the reaction Ti(C6H6)2(g) + 4 SiH2I2(g) → TiSi2(s) + 2 C6H6(g) + 2 SiHI3(g) + 2 H2(g) + 2 HI(g) was studied in optB88-vdW//rev-vdW-DF2 (remark: this method missed its lab check, putting depositions too far uphill), where its reaction energy from total electronic energies equals -0.32 eV, its reaction Gibbs energy at 200 °C with all gaseous species at partial pressures of 1 bar equals -1.97 eV, its reaction Gibbs energy at 300 °C with all gaseous species at partial pressures of 1 bar equals -2.29 eV and its reaction Gibbs energy at 400 °C with all gaseous species at partial pressures of 1 bar equals -2.61 eV.
A gain peak (mostly the antisymmetric C-H stretch of CH3 bonded to O) in the infrared difference spectrum (after less before, reacting groups only, field normal to the surface, 20 cm-1 line width) of the step Si-H* + Hf(OMe)4 → Si-Hf(OMe)3* + MeOH on H-terminated Si(100)-(2×1) (one H per dimer atom) (computational cell 1.2 nm² in area) was studied in r²SCAN+rVV10 (remark: the product may have lower forms), where its harmonic vibrational wavenumber ν̃ equals 3059 cm⁻¹.
Within r²SCAN+rVV10, acetic acid adsorbed on GaN(10-10), with one OH on each top Ga and one H on each top N (molecular adsorption, coverage 1.01 nm⁻²) is found to have a deformation energy of the surface of 0.25 eV, a ΔE_def of the adsorbate of 0.14 eV, an adsorbate-slab interaction energy, excluding deformation energies of -1.39 eV and a ΔE_c,nl on adsorption (nonlocal dispersion term) of -0.25 eV.
CH2C(CH)O* dissociation to CHC(CH)O* + H* on the RuAl(110) surface exposing both Al and Ru was studied in rev-vdW-DF2 (remark: this method missed its lab check), where its reaction barrier measured from the adsorbed reactant equals 1.07 eV.
An In atom (bonded to 5 O; to 6 O without the defect; 2.61 Å from the defect) at an O vacancy holding one H (charge -1; as H on metal; the missing O was bonded to 2 In, 1 Ga and 1 Zn; nearest metals Zn at 1.8 Å, Ga at 2.0 Å, In at 2.2 Å, In at 2.6 Å and In at 3.3 Å) in amorphous 3:2:1 indium-gallium-zinc oxide was studied in r²SCAN (remark: not checked against measurements; a learned potential made the glass; it may ionize in a larger cell; metals trap two of the electrons, and in HSE06 such forms are almost never as stable as charge +1; includes a lasting rearrangement of the glass; without the cell's charged background, about 0.2 eV higher per unit of positive charge; with the core hole its sign may differ), where its initial-state In 1s binding energy relative to the average for indium in the defect-free film equals 0.45 eV and its initial-state indium 1s core-electron binding energy minus that of the same atom without the defect equals 0.14 eV.
the oxygen vacancy with added hydrogen near the interface between SiO2 and (001) silicon (in the amorphous SiO2, 0.5 Å away from interface 1) was studied in r²SCAN (remark: one site in one model; shallow levels aren't counted), where its energetically favored charge state with E_F at the VBM of silicon equals 1 e and its q at E_F = E_CBM of Si equals -1 e.
A Ga atom (bonded to 4 O; 2.52 Å from the defect) at an O vacancy holding one H (charge +1; as H on metal; the missing O was bonded to 2 Ga and 1 Zn; nearest metals Ga at 1.9 Å, Zn at 2.0 Å, Ga at 2.5 Å, Ga at 2.5 Å and Zn at 3.5 Å) in gallium zinc oxide (amorphous, 2 Ga per 1 Zn) was studied in r²SCAN (remark: not checked against measurements; a learned potential made the glass; includes a lasting rearrangement of the glass; without the cell's charged background, about 0.2 eV higher per unit of positive charge; with the core hole its sign may differ), where its initial-state Ga 1s binding energy relative to the average for gallium in the defect-free film equals 0.52 eV and its initial-state gallium 1s core-electron binding energy minus that of the same atom without the defect equals 0.56 eV.
one F atom replacing one O atom in amorphous Ga-Zn oxide (Ga:Zn atomic ratio 1:5) (oxygen site, original nearest neighbors: Ga 1.87 Å, Zn 2.02 Å, Zn 2.03 Å, Zn 2.12 Å) was studied in HSE06 (relaxed in HSE06) (remark: a learned potential made the glass; not checked against measurements; one site in one model; one of its charges may have a lower form; the ion has left its site, so it's more like an interstitial near a neutral vacancy; includes a lasting rearrangement of the glass), where its (1-/1+) CTL below the CBM equals -0.63 eV.
Within r²SCAN, a Zn atom (bonded to 4 O; 3.32 Å from the defect) at an O vacancy (charge 0; the missing O was bonded to 2 In and 2 Zn; nearest metals In at 1.6 Å, In at 1.9 Å, Zn at 2.3 Å, Zn at 2.7 Å and Zn at 2.9 Å) in amorphous 5:1:6 indium-gallium-zinc oxide (remark: such values missed their lab check; a learned potential made the glass) is found to have a ⁶⁷Zn quadrupolar coupling constant C_Q of -18.8 MHz and an asymmetry parameter of the nuclear quadrupole interaction of 0.85.
Within optB88-vdW//rev-vdW-DF2, adsorbed CH3CCH on Al-terminated Ni2Al3(10-11) (remark: the same calculation in rev-vdW-DF2 missed its lab check on binding energies) is found to have a ΔG_ads (harmonic approximation, 200 °C, 10 Pa) of -1.40 eV, a ΔG_ads (harmonic approximation, 300 °C, 10 Pa) of -1.13 eV and a ΔG_ads (harmonic approximation, 400 °C, 10 Pa) of -0.86 eV.
Within RPBE, barium tin oxide [Pm-3m, no. 221] (cubic perovskite structure, stretched along [111] with the remaining stresses relaxed to zero) (remark: past the first instability in r2SCAN) is found to have a true stress at 12.5% tensile strain of 19.4 GPa, a true stress at 15% tensile strain of 21.8 GPa, a true stress at 17.5% tensile strain of 23.7 GPa, a true stress at 20% tensile strain of 25.1 GPa, a true stress at 22.5% tensile strain of 26.3 GPa and a true stress at 25% tensile strain of 27.4 GPa.
the Si-N bond-breaking reaction in wet etching of silicon nitride (modeled as a Si(NHSiH3)(NH2)2-NHSiH3 cluster) by aqueous HF2⁻ with NH4⁺ (associative alternative to the most favorable pathway found, 1 M etchant as a preformed complex, 3 added explicit waters) was studied in ωB97M-V/SMD//B3LYP-D4 (remark: this method missed its lab check; ωB97M-V's Si-N barriers are far below those from measured etch rates), where its Δ‡G at 25 °C (greatest increase from the reactants or any preceding local minimum) equals 54.0 kJ/mol.
The etch step *TaOCl2 + *Cl → TaOCl3(g) (the Ta is an adatom, and takes Cl from the terrace) on Ta(110) with a terrace Cl coverage of 0.8 nm⁻² (periodic surface cell, 1.23 nm² in area) was studied in transition-state theory on r²SCAN+rVV10 (remark: not checked against measurements; a higher saddle may lie on the way; the products lie above the transition state), where its log10 of the barrier-crossing rate constant in s⁻¹ at 25 °C equals 1.2, its log10 of the barrier-crossing rate constant in s⁻¹ at 250 °C equals 6.2 and its log10 of the barrier-crossing rate constant in s⁻¹ at 600 °C equals 8.8.
One impact of a neutral 25 eV Ar atom on β-Si3N4 (0001) with 6.0 NH2 and 6.0 NH per square nanometre, in which 4.0 NH2 per square nanometre have been exchanged for Cl (θ = 0°, aim point 0.1 Å from the topmost Si atom, impact parameters 0.53 Å to H at 0.8 Å above the top and 0.93 Å to N at the top, T = 0 K, depth positive below the host's topmost atom and negative above) was studied in r²SCAN molecular dynamics (remark: one trajectory, not a mean), where its distance of the incident particle from the nearest target atom 35 fs into the simulation equals 2.17 Å, its distance of the incident particle from the nearest target atom 46.2 fs into the simulation equals 1.91 Å, its distance of the incident particle from the nearest target atom 92.8 fs into the simulation equals 1.86 Å, its distance of the incident particle from the nearest target atom 107.6 fs into the simulation equals 2.58 Å, its distance of the incident particle from the nearest target atom 120.8 fs into the simulation equals 2.79 Å and its distance of the incident particle from the nearest target atom 146.6 fs into the simulation equals 3.82 Å.
CH3CH2O adsorbed on Mo(110) precovered with 1.1 PhMe per nm² (1.75 nm² cell) was studied in RPBE//rev-vdW-DF2 (remark: the same calculation in rev-vdW-DF2 missed its lab check on clean surfaces), where its formation energy referenced to gas-phase CH4, H2O and H2 equals 1.08 eV.
Within RPBE//rev-vdW-DF2, the reaction SiCl3OCH(CH2N(CH3)2)(CH3)* → dmap* + SiCl3* on Ni/Si-terminated NiSi(010) (axes b < a < c) (dmap: 1-dimethylamino-2-propoxide) (remark: not checked against measurements; the surface itself rearranges; may include a sideways shift of the top layer, which this method favours) is found to have a reaction energy at infinite separation of the adsorbed species of -0.15 eV.
Te on Ge's site in diamond-cubic Ge [Fd-3m] (neutral) was studied in r²SCAN + T-matrix (remark: not checked against measurements; sensitive to a small gap between the defect's levels), where its lowest-lying phonon scattering resonance frequency, phase-shift derived, sharp or broad equals 4.8 THz.
zirconium mononitride (111) [Fm-3m, no. 225] (slab thickness 15.9 Å, surface cell 1×1, ions relaxed, plane spacing d = 1.32 Å at the cut, as-cut terminations N and Zr, N side, N atom at depth 2.44 Å (outermost atom at 0)) was studied in r²SCAN (remark: r2SCAN probably overstates the clean faces' magnetism), where its atomic displacement along the outward surface normal from the bulk-truncated position equals -0.11 Å, its in-plane displacement from the bulk position equals 0.00 Å, its QTAIM atomic charge equals -1.85 e, its closest N-Zr contact equals 2.227 Å and its local magnetic moment equals 0.00 Bohr magnetons.
(001)-oriented polar orthorhombic ZrO2 (space group Pca2_1) between short-circuited (110)-oriented tungsten electrodes (8 cation planes thick, bcc W strained to fit the film, abrupt single-domain model, polarization counted from cubic fluorite, with 1/2 O added for each outermost cation at its top interface, at the bottom electrode) was studied in PBEsol on r²SCAN+rVV10 geometries (remark: the same calculation in r2SCAN+rVV10 missed its lab check; includes any change in the interface's bonding), where its change in electron barrier height on polarisation reversal (pointing away from the electrode minus towards it) equals -0.35 eV.
The band of the symmetric C-H stretch of CH3 bonded to In (2 modes per cell) at the reacting site after the step O-H* + InMe3 → O-InMe2* + CH4 on hydroxylated m-HfO2(-111) with 2.3 terminal and 2.3 bridging OH groups per nm² (computational cell 1.3 nm² in area) was studied in r²SCAN+rVV10 (remark: the product may have lower forms), where its average length of the bonds undergoing the stretching vibration equals 1.094 Å.
Within LAK on r²SCAN geometries, an O atom (bonded to 3 Ga; 2.63 Å from the defect) at an O vacancy holding one H (charge -1; as H on metal; the missing O was bonded to 2 In and 1 Ga; nearest metals In at 1.9 Å, In at 1.9 Å, Ga at 1.9 Å, In at 3.3 Å and Ga at 3.5 Å) in indium gallium oxide (amorphous, 1 In per 2 Ga) (remark: such values missed their lab check; a learned potential made the glass; metals trap two of the electrons, and in HSE06 such forms are almost never as stable as charge +1) is found to have a ¹⁷O quadrupole coupling C_Q (eQV_zz/h) of 4.61 MHz.
The reaction O-SiF3* + H2O → O-SiF2(OH)* + HF (co-reactant's ligand exchange; following O-H* + SiF4 → O-SiF3* + HF; the grafted Si is bonded to one O of the surface) on OH-terminated α-cristobalite SiO2(101) with 4.9 OH nm⁻² as single silanols (simulation box cross-sectional area: 1.63 nm2) was studied in transition-state theory on r²SCAN+rVV10 (remark: this method missed its lab check on barriers; a higher saddle may lie on the way; the products lie above the transition state), where its log_10 r for barrier crossing from the gas phase (r in s⁻¹ per unoccupied site, p = 1 Torr, T = 100 °C) equals 1.1, its log_10 r for barrier crossing from the gas phase (r in s⁻¹ per unoccupied site, p = 1 Torr, T = 200 °C) equals 0.9, its log_10 r for barrier crossing from the gas phase (r in s⁻¹ per unoccupied site, p = 1 Torr, T = 300 °C) equals 0.8, its log_10 r for barrier crossing from the gas phase (r in s⁻¹ per unoccupied site, p = 1 Torr, T = 400 °C) equals 0.7, its log10(k_f/s⁻¹) at 100 °C starting from the adsorbed pre-reaction complex equals 2.9 and its log10(k_f/s⁻¹) at 200 °C starting from the adsorbed pre-reaction complex equals 4.6.
OH adsorbed on bare monoclinic WO3(001) (coverage 0.92 per nm², intact) was studied in r²SCAN+rVV10, where its shortest bond length between an O atom of the adsorbate and an W atom of the surface equals 2.19 Å, its shortest H···acceptor distance in an O-H···O hydrogen bond from the adsorbate equals 1.89 Å and its largest change in oxygen-hydrogen bond length on adsorption equals 0.015 Å.
*SiHN(C(CH3)(NCH3))(CH3) → *Me-amd + *SiH on CoSi2(110) (Co/Si-term.) (Me-amd: N,N'-dimethylacetamidinate) was studied in harmonic transition-state theory on r²SCAN+rVV10//rev-vdW-DF2 (remark: the same calculation in rev-vdW-DF2 missed its lab check on barriers; the barrier may be too low, as DFT didn't follow the whole path; an earlier saddle may be higher), where its base-10 logarithm of the forward reaction rate constant in s⁻¹ at 200 °C equals 10.1, its base-10 logarithm of the forward reaction rate constant in s⁻¹ at 300 °C equals 10.7, its base-10 logarithm of the forward reaction rate constant in s⁻¹ at 400 °C equals 11.1 and its log10 k_b (s⁻¹ per site, unit coverages) at 300 °C equals 2.7.